Calculated properties

Calculations on hcp calcium with PBEsol + Boltzmann transport yield an electron mean free path in the a direction at 295 K, as the ρλ product over the electron-phonon resistivity of 28.6 nm, a c-axis electron mean free path at 295 K, ρλ/ρph of 20.8 nm, a current-weighted electron mean free path along the a axis at 295 K of 32.6 nm and a current-weighted average electronic mean free path in the c direction at 295 K of 23.4 nm. Calculations on MnP-type PdSi (Pnma) with r2SCAN + Boltzmann transport (remark: this method missed its lab check) yield an electron mean free path in the a direction at 295 K, as the ρλ product over the electron-phonon resistivity of 8.95 nm, a λb at 295 K, electron mean free path from (ρλ)_b/ρph,b of 8.92 nm, a c-axis electron mean free path at 295 K, ρλ/ρph of 10.1 nm, a current-weighted electron mean free path along the a axis at 295 K of 9.39 nm, a current-weighted electron mean free path along the b axis at 295 K of 9.40 nm and a current-weighted average electronic mean free path in the c direction at 295 K of 10.4 nm. With PBEsol + Boltzmann transport, we obtain for C15 Be2Cu (remark: the same calculation in r2SCAN missed its lab check) an electron mean free path at 295 K, ρλ/ρph of 26.3 nm and a λe (current-weighted, T = 295 K) of 28.6 nm. Calculations on tetragonal Ru2YSi2 (I4/mmm) with PBEsol + Boltzmann transport (remark: the same calculation in r2SCAN missed its lab check) yield an electron mean free path in the a direction at 295 K, as the ρλ product over the electron-phonon resistivity of 8.22 nm, a c-axis electron mean free path at 295 K, ρλ/ρph of 8.67 nm, a current-weighted electron mean free path along the a axis at 295 K of 8.79 nm and a current-weighted average electronic mean free path in the c direction at 295 K of 9.16 nm. With PBEsol + Boltzmann transport, we obtain for tetragonal Ta3B2 (P4/mbm) (remark: the same calculation in r2SCAN missed its lab check) an electron mean free path in the a direction at 295 K, as the ρλ product over the electron-phonon resistivity of 16.6 nm, a c-axis electron mean free path at 295 K, ρλ/ρph of 18.0 nm, a current-weighted electron mean free path along the a axis at 295 K of 18.2 nm and a current-weighted average electronic mean free path in the c direction at 295 K of 18.9 nm. With r2SCAN + SOC + Boltzmann transport, we obtain for Heusler AlZrCu2 (Fm-3m) (remark: the same calculation in r2SCAN missed its lab check) an electron mean free path at 295 K, ρλ/ρph of 7.26 nm and a λe (current-weighted, T = 295 K) of 7.40 nm. Calculations on breithauptite (nickel antimonide) (P63/mmc) with RPBE + Boltzmann transport (remark: the same calculation in r2SCAN missed its lab check) yield an electron mean free path in the a direction at 295 K, as the ρλ product over the electron-phonon resistivity of 9.44 nm, a c-axis electron mean free path at 295 K, ρλ/ρph of 7.95 nm, a current-weighted electron mean free path along the a axis at 295 K of 10.1 nm and a current-weighted average electronic mean free path in the c direction at 295 K of 9.75 nm. With r2SCAN + Boltzmann transport, we obtain for bcc niobium (remark: the phonons aren't converged; the mean free path is too short for Boltzmann transport to be reliable) an electron mean free path at 295 K, ρλ/ρph of 2.02 nm and a λe (current-weighted, T = 295 K) of 2.37 nm. With r2SCAN + SOC + Boltzmann transport, we obtain for cubic GaPtLi2 (F-43m) (remark: the same calculation in r2SCAN missed its lab check) an electron mean free path at 295 K, ρλ/ρph of 9.93 nm and a λe (current-weighted, T = 295 K) of 10.6 nm. With r2SCAN + SOC + Boltzmann transport, we obtain for L12 Cu3Pd (Pm-3m) (remark: the same calculation in r2SCAN missed its lab check) an electron mean free path at 295 K, ρλ/ρph of 29.5 nm and a λe (current-weighted, T = 295 K) of 32.4 nm. Calculations on hexagonal PbPt (P63/mmc) with r2SCAN + Boltzmann transport (remark: this method missed its lab check) yield an electron mean free path in the a direction at 295 K, as the ρλ product over the electron-phonon resistivity of 6.38 nm, a c-axis electron mean free path at 295 K, ρλ/ρph of 5.57 nm, a current-weighted electron mean free path along the a axis at 295 K of 7.24 nm and a current-weighted average electronic mean free path in the c direction at 295 K of 6.87 nm. With PBEsol + Boltzmann transport, we obtain for auricupride (AuCu3) (remark: the same calculation in r2SCAN missed its lab check) an electron mean free path at 295 K, ρλ/ρph of 30.4 nm and a λe (current-weighted, T = 295 K) of 32.5 nm.